Computed values

When Al7AsSb6 (No. 160) is calculated with MS1, the theoretical smallest direct gap is 0.969 eV.